## ZrN (space group Fm-3m), Ru diffusing by the vacancy mechanism, substitutional on the N site, paired with V_N
r2SCAN results
remark: not checked against measurements; activation energies built on it missed their lab check
3D migration barrier: 3.12 eV
energy of the highest solute–vacancy exchange transition state above the lowest-energy solute–vacancy pair: 1.79 eV

## fcc Cu, migration of the Al_Cu–V_Cu pair, path: the lowest for long-range travel
PBEsol results
activation barrier for hopping: 0.78 eV

## IrO2 (space group P42/mnm), Cu diffusing by the vacancy mechanism, substitutional on the Ir site, paired with V_Ir
r2SCAN results
remark: not checked against measurements; a structure wasn't relaxed in its final electronic state; activation energies built on it missed their lab check
migration barrier Em (∥ [001]): 4.66 eV
upper bound on the barrier to 3D long-range migration, Em: 4.79 eV
energy of the highest solute–vacancy exchange transition state above the lowest-energy solute–vacancy pair: 2.14 eV

## Si surface vacancy on MnP-structured NiSi(010) with mixed Ni–Si termination, surface reconstruction not considered
PBEsol results
remark: the same calculation in r2SCAN missed its lab check on pure metals' adatoms; its lowest form is 2 × Si vacancy plus Si on Ni's site plus Ni adatom; a lower form of the defect may exist; this ideal face wouldn't be stable in equilibrium
energy barrier to migration parallel to [100]: 0.79 eV
sum of formation and migration energies for diffusion along [100], stoichiometric composition at 300 °C: 1.66 eV
E‡ for migration parallel to [100], relative to the unreconstructed defect configuration: 0.56 eV
Em (⊥ [100]): 1.03 eV
activation energy for diffusion perpendicular to [100] (formation + migration), stoichiometric crystal at 300 °C: 1.91 eV
energy of the saddle point for diffusion perpendicular to [100] with respect to the unreconstructed defect: 0.80 eV